Calculations on the CH2C(O)CHCO adsorbate on Ru(0001) with r2SCAN+rVV10//rev-vdW-DF2 (remark: the same calculation in rev-vdW-DF2 missed its lab check) yield a reaction energy to form it from the gases CH4, H2O and H2 of 3.94 eV. With r2SCAN+rVV10, we obtain for the 18-cation-layer unsupported (110) slab of anatase TiO2 (space group I41/amd) (nothing adsorbed on either face) (remark: this method missed its lab check) a (d_1,2 − d_bulk)/d_bulk for cation planes numbered from the surface (mean over both sides of the slab) of -41.8 %, a (d_2,3 − d_bulk)/d_bulk for cation planes numbered from the surface (mean over both sides of the slab) of 24.8 %, a (d_3,4 − d_bulk)/d_bulk for cation planes numbered from the surface (mean over both sides of the slab) of -15.0 %, a (d_4,5 − d_bulk)/d_bulk for cation planes numbered from the surface (mean over both sides of the slab) of 10.2 %, a (d_5,6 − d_bulk)/d_bulk for cation planes numbered from the surface (mean over both sides of the slab) of -6.8 % and a (d_6,7 − d_bulk)/d_bulk for cation planes numbered from the surface (mean over both sides of the slab) of 5.0 %. With DFT (r2SCAN), we obtain for an O atom (bonded to 1 In, 1 Ga and 2 Zn; to 1 In, 1 Ga and 1 Zn without the defect; 3.95 Å from the defect) at an O vacancy holding one H (charge +1; as H on metal; the missing O was bonded to 1 In, 1 Ga and 2 Zn; nearest metals Ga at 1.9 Å, Zn at 2.0 Å, In at 2.1 Å, Zn at 2.6 Å and Ga at 3.5 Å) in InGaZnO4 (amorphous, quench rate = 270 K/ps) (remark: not checked against measurements; a learned potential made the glass; without the cell's charged background, about 0.2 eV higher per unit of positive charge; with the core hole its sign may differ) an O 1s binding energy shift in the initial-state approximation, relative to the O mean in the pristine film of -0.03 eV and an O 1s BE shift (initial state only, same atom, defective minus pristine) of 0.48 eV. With DD-PBE0, we obtain for a single Cl-for-O substitution in an amorphous oxide with cation composition In:Ga:Zn = 1:4:1 (O site with d(O–Ga) = 1.91 Å, d(O–Zn) = 1.92 Å, d(O–In) = 2.44 Å in the defect-free cell) (remark: a learned potential made the glass; not checked against measurements; one site in one model; includes a lasting rearrangement of the glass) a transition level ε(−/+) measured down from the CBM of -0.62 eV. With hybrid DFT (HSE06), we obtain for interstitial O near the interface of amorphous SiO2 on amorphous InGaZnO4 (1.7 Å into the amorphous InGaZnO4 from interface 2, bonded to 1 O at charge +2, bonded to 1 Ga + 1 In + 1 Zn at charge -2) (remark: one site in one model) a net spin magnetic moment in charge state -1 of 1 Bohr magnetons, a nearest-neighbour distance of the O atom (O–Ga), q = -1 of 1.964 Å, a q_IAO(O), charge state -1 of -0.62 e and a highest Hirshfeld atomic spin density, on O, q = -1 of 0.70 Bohr magnetons. With PBEsol ΔSCF on HSE06 geometries, we obtain for an In atom (bonded to 6 O at 2.07 to 2.46 Å; 3.1 Å from the defect's centre; 1.4 Å into the amorphous In3GaZn2O8 from the interface) at interstitial H (charge +1; 1.2 Å into the amorphous Al2O3 from the interface) in a stack of a-Al2O3-coated a-In3GaZn2O8 (remark: atoms' shifts narrowly missed their lab check; one small model of the interface; includes a wider rearrangement of the stack) a XPS binding-energy shift of In 3d from the same atom's defect-free value of 0.34 eV, an In 3d chemical shift due to initial-state effects, relative to the same atom in the defect-free system of 0.35 eV and a final-state contribution to the In 3d core-level shift relative to the same atom without the defect of -0.01 eV. With RPBE//rev-vdW-DF2, we obtain for the dissociation of adsorbed CoCl into adsorbed Co and adsorbed Cl on Co/Si-terminated CoSi(100) a reaction barrier measured from the adsorbed reactant of 0.74 eV. With TASK on r2SCAN+rVV10 geometries, we obtain for the short-circuited MoN/wz-AlN/MoN heterostructure (N-terminated electrodes, all layers (0001)-oriented) (8 cation layers thick, NiAs-type MoN strained to match the film, abrupt interfaces, single domain) (remark: not checked against measurements; an electrode reconstructed) an E_⊥ in the film (normal to the film plane, negative if opposing P) of 5.2 MV/cm. Calculations on the reaction Si-O + NH3 → Si-NH2 + H-O of one molecule with one Si-O bond in phosphosilicate glass (PSG) with P:Si = 1:8 (Si32P4O74 model) (a single typical 1.6 Å bond between the attacked Si (bound to 4 O) and the leaving O (bound to 2 Si, bond angle 161°)) with transition-state theory on r2SCAN+rVV10 (remark: not checked against measurements; the glass is a bond-switching model; may be several orders of magnitude too high; the attacked bond doesn't fully break; no tunnelling or back reaction) yield a log10 of the rate constant in s⁻¹ from the pre-reaction complex at 25 °C of -29.0 and a log10(r/s⁻¹) for the per-bond rate r at 25 °C and an equilibrium gas pressure of 1 bar of -29.3. Calculations on the reaction O-H* + Ru(EtCp)2 → O-Ru(EtCp)* + EtCpH (Ru(EtCp)2 = bis(ethylcyclopentadienyl)ruthenium) at a full inhibitor layer of butylphosphonic acid (bound by BuPO3H2 + OH* → PC4H10O3* + H2O; 4.7 per nm²), less one molecule per cell, on non-crystalline Ta2O5 with 4.7 surface OH groups per square nanometer (A = 1.27 nm² per cell) with optB88-vdW//r2SCAN+rVV10 (remark: not checked against measurements; one patch of a glass that a learned potential made; the reference layer relaxed to a lower form; the slab has a lower form) yield an adsorbed-product state energy with respect to the isolated reactants of 1.28 eV. With rev-vdW-DF2, we obtain for the CH3CH2C(O)CCCHCHCH adsorbate on Mo(321) (remark: this method missed its lab check) a reaction energy to form it from the gases CH4, H2O and H2 of 4.79 eV. With ωB97M-V/C-PCM//B3LYP-D4, we obtain for H3O⁺-assisted hydrolysis of Si(OSiH3)3–OSiH3 (a cluster mimicking SiO2) at the Si–O bond in water (with 3 extra explicit solvent waters and 1 molar etchant, a second alternative (associative) to the lowest-lying pathway found) (remark: this method missed its lab check; probably too high, as the hydronium must stay beside the bond) a Gibbs free energy barrier at 25 °C (largest rise from the reactants or any preceding minimum) of 102.4 kJ/mol. With ωB97M-V//ωB97X-D3(BJ), we obtain for the gas-phase dissociation GeCl2(PMe3) → GeCl2 + PMe3 (remark: not checked against measurements) a bond dissociation energy D_0 of 1.07 eV. Calculations on the reaction RhCl(PF3)2* → Rh(PF3)2* + Cl* on Rh(111) precovered with 5.7 NH per nm² (1.57 nm² cell) with r2SCAN+rVV10//rev-vdW-DF2 (remark: the same calculation in rev-vdW-DF2 missed its lab check on clean surfaces' barriers; the slab's lower magnetic state isn't used) yield a reaction barrier measured from the adsorbed reactant of 0.42 eV, an E_a,app (from the gas-phase reactant) of -3.05 eV and a coverage-induced shift of the transition-state energy from its clean-surface value, both relative to the gas phase of 0.61 eV. Calculations on an O atom (bonded to 3 In; to 4 In without the defect; 2.77 Å from the defect) at interstitial H (charge -1; as a hydroxyl; nearest metals In at 2.4 Å, In at 2.6 Å, In at 2.6 Å, In at 2.9 Å and In at 3.0 Å) in amorphous In-Zn oxide (In:Zn = 5:1) with LAK on r2SCAN geometries (remark: such values missed their lab check; a learned potential made the glass; it may ionize in a larger cell; metals trap two of the electrons, and in HSE06 such forms are almost never as stable as charge +1; includes a lasting rearrangement of the glass; the sign means little, as η is near 1) yield a NQCC C_Q for ¹⁷O of 3.92 MHz. Calculations on the reaction Si2H6* → 2 SiH3* on Si-terminated tetragonal MoSi2(112) precovered with 16.9 Si per nm² (in-plane cell area 1.24 nm²) with RPBE//rev-vdW-DF2 (remark: not checked against measurements; the surface itself rearranges; the layer rearranges into a lower form than its reference; the layer has a lower arrangement that the search missed) yield an energy change of the surface reaction, each species adsorbed on its own of -1.74 eV. Calculations on Ga diffusion in bulk fcc Al with DFT (PBEsol) (remark: the same calculation in r2SCAN missed its lab check) yield an energy of substitutional Ga above the most favourable Ga configuration there of 0.00 eV and a relative stability of the Ga_Al–V_Al pair (energy above the most stable Ga state there) of 0.69 eV. Calculations on the reaction O-H* + Ge2H6 → O-GeH3* + GeH4 on amorphous SiO2 with 4.1 OH per nm² (1.45 nm² cell, gas at 10 Pa) with transition-state theory on r2SCAN+rVV10 (remark: this method missed its lab check on sticking probabilities; one patch of a glass that a learned potential made; the slab has a lower form; with estimated vibrations) yield a lg(A/s⁻¹) for the forward reaction of the adsorbed reactant, T = 250 °C of 11.7 and a common logarithm of the forward reaction rate coefficient (per second, from the adsorbed state) at 250 °C of -8.0. With hybrid DFT (HSE06), we obtain for Nb on W's site in free-standing monolayer 2H-WTe2 (remark: such sites, shapes and spins missed their lab check) a total magnetic moment (spin only) in charge state -1 of 0.0 Bohr magnetons, a d_min(Nb–Te) in charge state -1 of 2.76 Å and an atomic charge of Nb by Bader partitioning, total charge -1 of 1.18 e. Calculations on an individual He atom on a suspended, defect-free single-layer h-BN membrane (at the vdW adsorption minimum) with r2SCAN+rVV10 yield a distance from the centre plane of the sheet of 3.05 Å, a Bader charge q on the He atom of 0.00 e, a shortest guest–sheet He–B distance of 3.35 Å, a shortest guest–sheet He–N distance of 3.36 Å, a maximum atomic displacement in the sheet of 0.01 Å and a net spin magnetisation of 0.00 Bohr magnetons. Calculations on the aqueous cleavage of the Sn-O bond of Sn(OH)3-OSn(OH)2CH3 (a cluster model of a tin-oxo resist) by HF2⁻ (3 further explicit waters, etchant at 1 mol/L, a second alternative to the lowest path found, a path on which the metal first binds the new group) with PBE0-D3(BJ)/SMD//B3LYP-D4 (remark: this method missed its lab check; the metal has fewer neighbors than in many solids, so may react far more easily than its film; the metal may hold too few waters; ωB97M-V's barriers on metals are below measured ones; forms with a further bridge, which can be much lower, were left out) yield a Gibbs free energy barrier at 25 °C (largest rise from the reactants or any preceding minimum) of 52.8 kJ/mol. With DLPNO-CCSD(T)/CBS//B3LYP-D4 plus ωB97M-V/SMD solvation, we obtain for the reaction of HF(aq) with the low-k SiOCH model cluster Si(CH3)2(OH)-OSiH3 that cleaves the Si–O bond (3 additional explicit waters, etchant concentration 1 mol/L, associative mechanism, alternative to the lowest-energy path located) (remark: this method missed its lab check) a Gibbs free energy barrier at 25 °C (largest rise from the reactants or any preceding minimum) of 95.1 kJ/mol. Calculations on vacancy-assisted Ta migration in NiAl (nickel monoaluminide) (space group Pm-3m) (Al-site substitutional–vacancy pair, vacancy also on the Al site) with DFT (r2SCAN) (remark: not checked against measurements; an upper bound; activation energies built on it missed their lab check) yield a barrier to long-range 3D migration of 2.14 eV and a maximum saddle-point energy of the dopant-moving jumps, with the lowest dopant–vacancy pair as zero of 2.08 eV. With ωB97M-V/SMD//B3LYP-D4, we obtain for the third transition state in the aqueous cleavage of the Ti-O bond of Ti(OH)2F-OTi(OH)3 (a cluster model of TiO2) by F⁻ (3 further explicit waters, etchant at 1 mol/L, a path on which the metal first binds the new group; at this point: Ti-O breaks) a Ti(central)–O(leaving) Wiberg index of 0.07, a central Ti atomic charge (IAO) of 1.51 e and a charge of the departing O atom in the intrinsic atomic orbital basis of -0.80 e.